Computed values

[r2SCAN+rVV10] HfMgBa2Se5(010) slab (space group Cmc21, no. 36), outermost layer a half-occupied layer of Se, subsurface Mg: outer atoms move out from slab middle (Se) = 0.05 Å
[r2SCAN] η-AuSn4 (space group Ccce), (010) surface, ending in 2 Sn over Au: outer atoms move out from slab middle (Sn) = -0.12 Å
[r2SCAN+rVV10] C6H2Cl4InN2S4 (space group Cmcm), (010) surface, ending in 2 N over 4 S and 2 Cl: outer atoms move out from slab middle (N) = 0.11 Å
[r2SCAN+rVV10] Y5SbTe5 (space group C2/m), (010) surface, ending in Y5SbTe5 over Y5SbTe5: outer atoms move out from slab middle (Y) = -0.21 Å, outer atoms move out from slab middle (Sb) = 0.16 Å
[r2SCAN] Ga8Ag3Y3(100) slab (space group Immm, no. 71), outermost layer Ga8Ag3Y3, subsurface Ga8Ag3Y3: outer atoms move out from slab middle (Ga) = 0.19 Å, outer atoms move out from slab middle (Ag) = -0.05 Å
[r2SCAN+U] Mn2Ca3O6(001) slab (space group I4/mmm, no. 139), outermost layer O, subsurface Ca: outer atoms move out from slab middle (O) = 0.01 Å
[r2SCAN] kagome SnCo(0001) slab, outermost layer a half-occupied layer of Sn, subsurface Co3Sn: outer atoms move out from slab middle (Sn) = 0.02 Å
[r2SCAN] Ru2Ba3O9(11-20) slab (space group R-3c, no. 167), outermost layer Ba3O2, subsurface O: outer atoms move out from slab middle (O) = -0.01 Å, outer atoms move out from slab middle (Ba) = -0.27 Å